Calculated properties

According to rev-vdW-DF2, N2O* → NO* + N*, Ir(111), 2.5 Me-amd nm⁻² precoverage (1.61 nm² cell, Me-amd: N,N'-dimethylacetamidinate) (remark: this method missed its lab check on clean surfaces' barriers; the barrier may be too high, as the path starts above the reactants' lowest state) has an activation barrier from the adsorbed reactant of 0.68 eV, a reverse activation barrier from the separately adsorbed products of 1.80 eV and an energy of the transition state relative to the gas-phase reactant of -0.38 eV. At the RPBE//rev-vdW-DF2 level, (CH3)3CNH2* dissociation to CH3C(CH2)(CH3)NH2* and H* on the PhEt-covered Ru(0001) surface (1.3 PhEt/nm²) (1.59 nm² cell, PhEt: ethylbenzene) shows an activation barrier from the adsorbed reactant of 1.15 eV. At the RPBE//rev-vdW-DF2 level, the reaction CCHCCCHCHCC* → CHCCCHCHCC* + C* on Rh(100) (remark: close to its periodic image, so may depend on the cell's size) shows an activation barrier from the adsorbed reactant of 1.28 eV.